rev-vdW-DF2 with HSE06 band edges run on MgZnSe2 (space group P-4m2), Al_Zn defect, an ordered alloy, with the pure elements as reservoirs (remark: not checked against measurements) finished: defect formation energy at mid-gap = -0.56 eV, energetically most favorable charge state, Fermi level halfway between VBM and CBM = 1 e
HSE run on hexagonal La2O3, Ba_La defect, with the pure elements as reservoirs (remark: a hybrid suits this metal reservoir poorly; not checked against measurements) finished: defect formation energy at mid-gap = 2.68 eV, energetically most favorable charge state, Fermi level halfway between VBM and CBM = -1 e, energy of formation for net charge +2 with the electron chemical potential at the VBM = 2.75 eV, energy of formation for net charge +1 with the electron chemical potential at the VBM = 3.11 eV, energy of formation for net charge -1 with the electron chemical potential at the VBM = 5.30 eV
r²SCAN with HSE06 band edges run on HfZrO4 (space group P21), Sc on Zr's site, an ordered alloy, with the pure elements as reservoirs (remark: not checked against measurements) finished: defect formation energy at mid-gap = 0.68 eV, energetically most favorable charge state, Fermi level halfway between VBM and CBM = -1 e
HSE run on InAl3As4 (space group P-43m), Zr_In defect, an ordered alloy, with the pure elements as reservoirs (remark: a hybrid suits this metal reservoir poorly; not checked against measurements) finished: defect formation energy at mid-gap = 0.30 eV, energetically most favorable charge state, Fermi level halfway between VBM and CBM = 1 e, energy of formation for net charge +1 with the electron chemical potential at the VBM = -0.77 eV, energy of formation for net charge 0 with the electron chemical potential at the VBM = 0.62 eV
r²SCAN+rVV10 with HSE06 band edges run on Bi3SbTe6 (space group R-3m), Pd_i defect, an ordered alloy, with the pure elements as reservoirs (remark: a lower state may be missing; not checked against measurements) finished: defect formation energy at mid-gap = 0.24 eV, energetically most favorable charge state, Fermi level halfway between VBM and CBM = 0.00 e
rev-vdW-DF2 with HSE06 band edges run on GaAlSb2 (space group P-4m2), Mo_Ga defect, an ordered alloy, with the pure elements as reservoirs (remark: not checked against measurements) finished: defect formation energy at mid-gap = 3.26 eV, energetically most favorable charge state, Fermi level halfway between VBM and CBM = 1 e
r²SCAN with HSE06 band edges run on luzonite Ga3AlAs4, Co_Al defect, an ordered alloy, with the pure elements as reservoirs (remark: not checked against measurements) finished: defect formation energy at mid-gap = 1.69 eV, energetically most favorable charge state, Fermi level halfway between VBM and CBM = -1 e
HSE run on BiSbTe3 (space group P2/m), Zr_Sb defect, an ordered alloy, with the pure elements as reservoirs (remark: an unsure finite-size correction; a hybrid suits this metal reservoir poorly; not checked against measurements) finished: defect formation energy at mid-gap = -2.37 eV, energetically most favorable charge state, Fermi level halfway between VBM and CBM = 1 e, energy of formation for net charge +1 with the electron chemical potential at the VBM = -2.69 eV
HSE run on rhombohedral Bi2Te3, Ru_Bi defect, with the pure elements as reservoirs (remark: a hybrid suits this metal reservoir poorly; not checked against measurements) finished: defect formation energy at mid-gap = 0.72 eV, energetically most favorable charge state, Fermi level halfway between VBM and CBM = -1 e, energy of formation for net charge 0 with the electron chemical potential at the VBM = 0.83 eV, energy of formation for net charge -1 with the electron chemical potential at the VBM = 1.15 eV
r²SCAN with HSE06 band edges run on YAl3N4 (space group Cm), Ba_Al defect, an ordered alloy, on the 2a site with 4 N neighbours at a mean 1.96 Å, with the pure elements as reservoirs (remark: not converged with the cell's size; not checked against measurements) finished: defect formation energy at mid-gap = 2.91 eV, energetically most favorable charge state, Fermi level halfway between VBM and CBM = -1 e
HSE run on Ge4Se3S (space group P-1), I_Se defect, an ordered alloy, on the 2i site with 3 Ge neighbours at a mean 2.57 Å, with the pure elements as reservoirs (remark: not checked against measurements) finished: defect formation energy at mid-gap = 0.92 eV, energetically most favorable charge state, Fermi level halfway between VBM and CBM = 1 e, energy of formation for net charge +1 with the electron chemical potential at the VBM = 0.19 eV, energy of formation for net charge -1 with the electron chemical potential at the VBM = 2.85 eV
rev-vdW-DF2 with HSE06 band edges run on InAl3P4 (space group P-43m), N_P defect, an ordered alloy, with the pure elements as reservoirs (remark: not checked against measurements) finished: defect formation energy at mid-gap = 0.00 eV, energetically most favorable charge state, Fermi level halfway between VBM and CBM = 0.00 e
HSE run on MgZnO2 (space group Pmc21), W on Mg's site, an ordered alloy, with the pure elements as reservoirs (remark: a hybrid suits this metal reservoir poorly; not checked against measurements) finished: defect formation energy at mid-gap = 3.17 eV, energetically most favorable charge state, Fermi level halfway between VBM and CBM = 2 e, energy of formation for net charge +4 with the electron chemical potential at the VBM = -3.97 eV, energy of formation for net charge +3 with the electron chemical potential at the VBM = -2.60 eV, energy of formation for net charge +2 with the electron chemical potential at the VBM = -0.69 eV, energy of formation for net charge +1 with the electron chemical potential at the VBM = 2.90 eV
r²SCAN with HSE06 band edges run on MgZn3Se4 (space group P-43m), Mo_Zn defect, an ordered alloy, with the pure elements as reservoirs (remark: not checked against measurements) finished: defect formation energy at mid-gap = 2.95 eV, energetically most favorable charge state, Fermi level halfway between VBM and CBM = 1 e
rev-vdW-DF2 with HSE06 band edges run on GaAl3P4 (space group P-43m), Cu_i defect, an ordered alloy, with the pure elements as reservoirs (remark: a lower state may be missing; not checked against measurements) finished: defect formation energy at mid-gap = 1.17 eV, energetically most favorable charge state, Fermi level halfway between VBM and CBM = 1 e
r²SCAN with HSE06 band edges run on tetragonal perovskite BaTiO3, Er_Ba defect, with the pure elements as reservoirs (remark: the perfect host is probably unstable at 0 K; the guest's 4f shell is frozen; not checked against measurements) finished: defect formation energy at mid-gap = -1.78 eV, energetically most favorable charge state, Fermi level halfway between VBM and CBM = 1 e
HSE run on cubic BAs, Pt_i defect, with the pure elements as reservoirs (remark: a lower state may be missing; a hybrid suits this metal reservoir poorly; not checked against measurements) finished: defect formation energy at mid-gap = 5.13 eV, energetically most favorable charge state, Fermi level halfway between VBM and CBM = 0.00 e, energy of formation for net charge +1 with the electron chemical potential at the VBM = 4.89 eV, energy of formation for net charge 0 with the electron chemical potential at the VBM = 5.13 eV
HSE run on rhombohedral Sb2Te3 (space group R-3m), Er_Sb defect, with the pure elements as reservoirs (remark: an unsure finite-size correction; the guest's 4f shell is frozen; not checked against measurements) finished: defect formation energy at mid-gap = -3.60 eV, energetically most favorable charge state, Fermi level halfway between VBM and CBM = 0.00 e, energy of formation for net charge 0 with the electron chemical potential at the VBM = -3.60 eV
r²SCAN with HSE06 band edges + a polaron self-interaction correction run on corundum-type Ga2O3, K_Ga defect, with the pure elements as reservoirs (remark: not converged with the cell's size; not checked against measurements) finished: defect formation energy at mid-gap = 6.30 eV, energetically most favorable charge state, Fermi level halfway between VBM and CBM = -1 e
HSE run on stibnite (Sb2S3), Sc_Sb defect, on the 4c site with 5 S neighbours at a mean 2.70 Å, with the pure elements as reservoirs (remark: a hybrid suits this metal reservoir poorly; not checked against measurements) finished: defect formation energy at mid-gap = -4.24 eV, energetically most favorable charge state, Fermi level halfway between VBM and CBM = 0.00 e, energy of formation for net charge +2 with the electron chemical potential at the VBM = -5.20 eV, energy of formation for net charge 0 with the electron chemical potential at the VBM = -4.24 eV, energy of formation for net charge -2 with the electron chemical potential at the VBM = -1.29 eV
rev-vdW-DF2 with HSE06 band edges run on Zn4SeS3 (space group P-43m), P_Se defect, an ordered alloy, with the pure elements as reservoirs (remark: not checked against measurements) finished: defect formation energy at mid-gap = 1.42 eV, energetically most favorable charge state, Fermi level halfway between VBM and CBM = -1 e
r²SCAN with HSE06 band edges run on Al7BN8 (space group Cm), Bi_B defect, an ordered alloy, with the pure elements as reservoirs (remark: not converged with the cell's size; not checked against measurements) finished: defect formation energy at mid-gap = 3.89 eV, energetically most favorable charge state, Fermi level halfway between VBM and CBM = 0.00 e
rev-vdW-DF2 with HSE06 band edges run on Al2SbAs (space group P-4m2), H_Sb defect, an ordered alloy, with the pure elements as reservoirs (remark: not checked against measurements) finished: defect formation energy at mid-gap = 1.67 eV, energetically most favorable charge state, Fermi level halfway between VBM and CBM = 0.00 e
rev-vdW-DF2 with HSE06 band edges run on wurtzite CdS (space group P6_3mc), Gd_Cd defect, with the pure elements as reservoirs (remark: the guest's 4f shell is frozen; not checked against measurements) finished: defect formation energy at mid-gap = -2.99 eV, energetically most favorable charge state, Fermi level halfway between VBM and CBM = 1 e